First-principles data

| Formula | Symmetry | System | Theory | Remark | Result |
|---|---|---|---|---|---|
| cubic Laves phase Au2Pb | - | (001) biaxial strain, ε = -1.5% | EAM (force field) | - | energy difference ΔE with respect to the unstrained lattice 2.834 meV per atom; average in-plane stress (σ_xx + σ_yy)/2 (tensile > 0) -1.459 GPa |
| Hf2PtSe3Te3 | Cm | +1.6% [100] uniaxial strain, lateral dimensions fixed | r²SCAN+D3(BJ) | - | energy difference ΔE with respect to the unstrained lattice 0.637 meV per atom; tension-positive uniaxial stress 0.505 GPa |
| Cr4TaW4 | I4/mmm | +2% biaxial strain in (001), no Poisson relaxation | r2SCAN meta-GGA | doubtful | energy difference ΔE with respect to the unstrained lattice 22.21 meV per atom |
| Ga4Mn5Zn | P4/mmm | (001) biaxial strain, ε = +1.6% | DFT (PBEsol) | doubtful | energy difference ΔE with respect to the unstrained lattice 3.639 meV per atom |
| cesium diuranate | C2/m | +2.25% biaxial strain in (001), no Poisson relaxation | r²SCAN+D3(BJ) | - | energy difference ΔE with respect to the unstrained lattice 13.20 meV per atom; average in-plane stress (σ_xx + σ_yy)/2 (tensile > 0) 4.451 GPa |
| α-nitrogen | Pa-3 | strained +2.25% in shear between [001] and [110] | rev-vdW-DF2 | - | energy difference ΔE with respect to the unstrained lattice 0.086 meV per atom; τ 0.047 GPa |
| GaLaN2 | P3_121 | -3.6% [0001] uniaxial strain, lateral dimensions fixed | DFT (PBEsol) | - | energy difference ΔE with respect to the unstrained lattice 13.87 meV per atom; tension-positive uniaxial stress -8.385 GPa |
| Al3NbRu2 | P4/mmm | strained +1.12% in shear between [001] and [100] | PET-OMat-S (machine-learned potential) | - | energy difference ΔE with respect to the unstrained lattice 0.603 meV per atom; τ 1.192 GPa |